First-principles data

We ran r²SCAN on Rb2Cd3(SO4)3(OH)2·2H2O in Cmc2_1, orthorhombic and found that its hole mass (along c) is 2.5 m_e and its hole mass (along b) is 14 m_e.
We ran r²SCAN+rVV10 on BaSb2O4 in C2/m, monoclinic and found that its hole mass (along b) is 0.60 m_e, its hole mass (at 8° from a) is 4.8 m_e and its hole mass (at 8° from the normal to the ab plane) is 21 m_e.
When Lu3PO3 in C2/m is calculated with r²SCAN, the hole mass (along b) is 0.14 m_e, the hole mass (at 4° from the normal to the bc plane) is 3.3 m_e and the hole mass (at 4° from c) is 7.3 m_e.
When dicopper sulfide in P4_32_12, tetragonal is calculated with r²SCAN, the hole mass (in the ab plane) is 1.8 m_e and the hole mass (along c) is 2.0 m_e. As measured, Cu2S (α, orthorhombic) has a hole mass of 1.8 m_e. As measured, Cu2S (γ) has a hole mass of 3 m_e (optical).
When MgInAlO4 in P4_122, tetragonal is calculated with r²SCAN, the hole mass (in the ab plane) is 1.5 m_e and the hole mass (along c) is 12 m_e.
When platinum monobromide in R-3m, rhombohedral is calculated with r²SCAN+rVV10, the hole mass (in the ab plane) is 0.45 m_e and the hole mass (along c) is 0.29 m_e.
We ran r²SCAN+rVV10 on CsSbH2Br8 in P-1, triclinic and found that its hole mass (at 7° from [1−10]) is 0.85 m_e and its hole mass (at 9° from [110]) is 5.0 m_e.
We ran r²SCAN on Rb3IO4 in Imm2, orthorhombic and found that its hole mass (along b) is 1.1 m_e, its hole mass (along a) is 32 m_e and its hole mass (along c) is 32 m_e.